First-principles data

According to r2SCAN, Sr2ZnAsN (space group P2_1/m) has a vibrational free energy (50 K) of 34 meV/atom, a vibrational free energy (100 K) of 30 meV/atom, a vibrational free energy (200 K) of 11 meV/atom, a vibrational free energy (298 K) of -19 meV/atom, a vibrational free energy (600 K) of -152 meV/atom and a vibrational free energy (1000 K) of -388 meV/atom.

According to r2SCAN+U, Ca2CoReO6 (space group P2_1/c) has a vibrational free energy (50 K) of 61 meV/atom, a vibrational free energy (100 K) of 60 meV/atom, a vibrational free energy (200 K) of 51 meV/atom, a vibrational free energy (298 K) of 34 meV/atom, a vibrational free energy (600 K) of -56 meV/atom and a vibrational free energy (1000 K) of -231 meV/atom.

At the r2SCAN level, AlCr5Se8 (space group F-43m) shows a vibrational free energy (50 K) of 34 meV/atom, a vibrational free energy (100 K) of 31 meV/atom, a vibrational free energy (200 K) of 14 meV/atom, a vibrational free energy (298 K) of -14 meV/atom, a vibrational free energy (600 K) of -141 meV/atom and a vibrational free energy (1000 K) of -369 meV/atom.

At the r2SCAN level, Ba3ZrNb2O9 (space group P-3m1) shows a vibrational free energy (50 K) of 55 meV/atom, a vibrational free energy (100 K) of 53 meV/atom, a vibrational free energy (200 K) of 41 meV/atom, a vibrational free energy (298 K) of 22 meV/atom, a vibrational free energy (600 K) of -77 meV/atom and a vibrational free energy (1000 K) of -265 meV/atom.

According to r2SCAN, KNH2SO3 (space group Pbcm) has a vibrational free energy (50 K) of 146 meV/atom, a vibrational free energy (100 K) of 144 meV/atom, a vibrational free energy (200 K) of 134 meV/atom, a vibrational free energy (298 K) of 118 meV/atom, a vibrational free energy (600 K) of 42 meV/atom and a vibrational free energy (1000 K) of -103 meV/atom.

According to r2SCAN+U, MgNi4O8 (space group R-3m) has a vibrational free energy (50 K) of 83 meV/atom, a vibrational free energy (100 K) of 82 meV/atom, a vibrational free energy (200 K) of 77 meV/atom, a vibrational free energy (298 K) of 67 meV/atom, a vibrational free energy (600 K) of 3 meV/atom and a vibrational free energy (1000 K) of -137 meV/atom.

At the r2SCAN level, Mg2RuH4 (space group Cmcm) shows a vibrational free energy (50 K) of 131 meV/atom, a vibrational free energy (100 K) of 130 meV/atom, a vibrational free energy (200 K) of 124 meV/atom, a vibrational free energy (298 K) of 113 meV/atom, a vibrational free energy (600 K) of 52 meV/atom and a vibrational free energy (1000 K) of -75 meV/atom.

According to r2SCAN, ScGaO3 (space group P6_3cm) has a vibrational free energy (50 K) of 71 meV/atom, a vibrational free energy (100 K) of 70 meV/atom, a vibrational free energy (200 K) of 64 meV/atom, a vibrational free energy (298 K) of 51 meV/atom, a vibrational free energy (600 K) of -25 meV/atom and a vibrational free energy (1000 K) of -181 meV/atom.

At the r2SCAN+U level, BiCrTeO6 (space group P-31c) shows a vibrational free energy (50 K) of 69 meV/atom, a vibrational free energy (100 K) of 67 meV/atom, a vibrational free energy (200 K) of 58 meV/atom, a vibrational free energy (298 K) of 42 meV/atom, a vibrational free energy (600 K) of -43 meV/atom and a vibrational free energy (1000 K) of -211 meV/atom.

According to r2SCAN, CsMnO4 (space group Pnma) has a vibrational free energy (50 K) of 67 meV/atom, a vibrational free energy (100 K) of 62 meV/atom, a vibrational free energy (200 K) of 43 meV/atom, a vibrational free energy (298 K) of 16 meV/atom, a vibrational free energy (600 K) of -102 meV/atom and a vibrational free energy (1000 K) of -313 meV/atom.

According to r2SCAN, Zn2GeSiP4 (space group I-4) has a vibrational free energy (50 K) of 49 meV/atom, a vibrational free energy (100 K) of 47 meV/atom, a vibrational free energy (200 K) of 35 meV/atom, a vibrational free energy (298 K) of 14 meV/atom, a vibrational free energy (600 K) of -90 meV/atom and a vibrational free energy (1000 K) of -285 meV/atom.

According to r2SCAN, KZn(BH4)3 (space group R3) has a vibrational free energy (50 K) of 190 meV/atom, a vibrational free energy (100 K) of 188 meV/atom, a vibrational free energy (200 K) of 179 meV/atom, a vibrational free energy (298 K) of 166 meV/atom, a vibrational free energy (600 K) of 104 meV/atom and a vibrational free energy (1000 K) of -16 meV/atom.

According to r2SCAN, LiYSiO4 (space group P2_1/c) has a vibrational free energy (50 K) of 83 meV/atom, a vibrational free energy (100 K) of 82 meV/atom, a vibrational free energy (200 K) of 75 meV/atom, a vibrational free energy (298 K) of 63 meV/atom, a vibrational free energy (600 K) of -9 meV/atom and a vibrational free energy (1000 K) of -157 meV/atom.

At the r2SCAN level, BaMg2F6 (space group P4/mmm) shows a vibrational free energy (50 K) of 50 meV/atom, a vibrational free energy (100 K) of 48 meV/atom, a vibrational free energy (200 K) of 36 meV/atom, a vibrational free energy (298 K) of 16 meV/atom, a vibrational free energy (600 K) of -87 meV/atom and a vibrational free energy (1000 K) of -280 meV/atom.

At the r2SCAN+U level, BaCrP2O7 (space group P-1) shows a vibrational free energy (50 K) of 87 meV/atom, a vibrational free energy (100 K) of 85 meV/atom, a vibrational free energy (200 K) of 76 meV/atom, a vibrational free energy (298 K) of 60 meV/atom, a vibrational free energy (600 K) of -21 meV/atom and a vibrational free energy (1000 K) of -180 meV/atom.

According to r2SCAN, CoP3 (space group Im-3) has a vibrational free energy (50 K) of 62 meV/atom, a vibrational free energy (100 K) of 62 meV/atom, a vibrational free energy (200 K) of 56 meV/atom, a vibrational free energy (298 K) of 42 meV/atom, a vibrational free energy (600 K) of -37 meV/atom and a vibrational free energy (1000 K) of -199 meV/atom.

According to r2SCAN+U, MgZnNiTi3O9 (space group P3) has a vibrational free energy (50 K) of 71 meV/atom, a vibrational free energy (100 K) of 70 meV/atom, a vibrational free energy (200 K) of 64 meV/atom, a vibrational free energy (298 K) of 50 meV/atom, a vibrational free energy (600 K) of -26 meV/atom and a vibrational free energy (1000 K) of -183 meV/atom.

According to r2SCAN+U, Mg2Ni3O8 (space group C2/m) has a vibrational free energy (50 K) of 82 meV/atom, a vibrational free energy (100 K) of 82 meV/atom, a vibrational free energy (200 K) of 77 meV/atom, a vibrational free energy (298 K) of 67 meV/atom, a vibrational free energy (600 K) of 2 meV/atom and a vibrational free energy (1000 K) of -138 meV/atom.

According to r2SCAN, Cs3VO(CO3)(O2)2 (space group Cm) has a vibrational free energy (50 K) of 72 meV/atom, a vibrational free energy (100 K) of 67 meV/atom, a vibrational free energy (200 K) of 50 meV/atom, a vibrational free energy (298 K) of 25 meV/atom, a vibrational free energy (600 K) of -86 meV/atom and a vibrational free energy (1000 K) of -287 meV/atom.

At the r2SCAN+rVV10 level, CuAu-I-type Ga2SbAs shows a vibrational free energy (50 K) of 30 meV/atom, a vibrational free energy (100 K) of 25 meV/atom, a vibrational free energy (200 K) of 5 meV/atom, a vibrational free energy (298 K) of -27 meV/atom, a vibrational free energy (600 K) of -166 meV/atom and a vibrational free energy (1000 K) of -410 meV/atom.

At the r2SCAN level, Pr2MgNi2 (space group P4/mbm) shows a vibrational free energy (50 K) of 21 meV/atom, a vibrational free energy (100 K) of 15 meV/atom, a vibrational free energy (200 K) of -12 meV/atom, a vibrational free energy (298 K) of -50 meV/atom, a vibrational free energy (600 K) of -210 meV/atom and a vibrational free energy (1000 K) of -483 meV/atom.

At the r2SCAN+U level, AlVO3 (space group P-1) shows a vibrational free energy (50 K) of 81 meV/atom, a vibrational free energy (100 K) of 81 meV/atom, a vibrational free energy (200 K) of 76 meV/atom, a vibrational free energy (298 K) of 66 meV/atom, a vibrational free energy (600 K) of 1 meV/atom and a vibrational free energy (1000 K) of -138 meV/atom.

According to r2SCAN+rVV10, TeSe2 (space group C2) has a vibrational free energy (50 K) of 20 meV/atom, a vibrational free energy (100 K) of 13 meV/atom, a vibrational free energy (200 K) of -16 meV/atom, a vibrational free energy (298 K) of -56 meV/atom, a vibrational free energy (600 K) of -222 meV/atom and a vibrational free energy (1000 K) of -503 meV/atom.

At the r2SCAN level, HoWO4Cl (space group C2/m) shows a vibrational free energy (50 K) of 61 meV/atom, a vibrational free energy (100 K) of 58 meV/atom, a vibrational free energy (200 K) of 44 meV/atom, a vibrational free energy (298 K) of 21 meV/atom, a vibrational free energy (600 K) of -85 meV/atom and a vibrational free energy (1000 K) of -281 meV/atom.

According to r2SCAN, SrNiOS (space group P4/nmm) has a vibrational free energy (50 K) of 39 meV/atom, a vibrational free energy (100 K) of 36 meV/atom, a vibrational free energy (200 K) of 21 meV/atom, a vibrational free energy (298 K) of -5 meV/atom, a vibrational free energy (600 K) of -125 meV/atom and a vibrational free energy (1000 K) of -342 meV/atom.

At the r2SCAN level, MgP2 (space group P4_32_12) shows a vibrational free energy (50 K) of 50 meV/atom, a vibrational free energy (100 K) of 48 meV/atom, a vibrational free energy (200 K) of 37 meV/atom, a vibrational free energy (298 K) of 16 meV/atom, a vibrational free energy (600 K) of -86 meV/atom and a vibrational free energy (1000 K) of -278 meV/atom.

At the r2SCAN level, YNi2Ge2 (space group I4/mmm) shows a vibrational free energy (50 K) of 31 meV/atom, a vibrational free energy (100 K) of 27 meV/atom, a vibrational free energy (200 K) of 9 meV/atom, a vibrational free energy (298 K) of -21 meV/atom, a vibrational free energy (600 K) of -154 meV/atom and a vibrational free energy (1000 K) of -391 meV/atom.

At the r2SCAN level, Na2Cu2Si4O11 (space group P-1) shows a vibrational free energy (50 K) of 86 meV/atom, a vibrational free energy (100 K) of 84 meV/atom, a vibrational free energy (200 K) of 76 meV/atom, a vibrational free energy (298 K) of 62 meV/atom, a vibrational free energy (600 K) of -15 meV/atom and a vibrational free energy (1000 K) of -169 meV/atom.

At the r2SCAN level, CaAl2Ge2O8 (space group P-3) shows a vibrational free energy (50 K) of 81 meV/atom, a vibrational free energy (100 K) of 79 meV/atom, a vibrational free energy (200 K) of 72 meV/atom, a vibrational free energy (298 K) of 57 meV/atom, a vibrational free energy (600 K) of -21 meV/atom and a vibrational free energy (1000 K) of -176 meV/atom.

According to r2SCAN+rVV10, Ca2Cu (space group Pnma) has a vibrational free energy (50 K) of 23 meV/atom, a vibrational free energy (100 K) of 18 meV/atom, a vibrational free energy (200 K) of -5 meV/atom, a vibrational free energy (298 K) of -41 meV/atom, a vibrational free energy (600 K) of -192 meV/atom and a vibrational free energy (1000 K) of -453 meV/atom.

According to r2SCAN, kyanite-type Al2GeO5 (space group P-1) has a vibrational free energy (50 K) of 89 meV/atom, a vibrational free energy (100 K) of 89 meV/atom, a vibrational free energy (200 K) of 84 meV/atom, a vibrational free energy (298 K) of 75 meV/atom, a vibrational free energy (600 K) of 14 meV/atom and a vibrational free energy (1000 K) of -119 meV/atom.

At the r2SCAN level, GaAl2N3 (space group Cm) shows a vibrational free energy (50 K) of 92 meV/atom, a vibrational free energy (100 K) of 91 meV/atom, a vibrational free energy (200 K) of 87 meV/atom, a vibrational free energy (298 K) of 78 meV/atom, a vibrational free energy (600 K) of 18 meV/atom and a vibrational free energy (1000 K) of -113 meV/atom.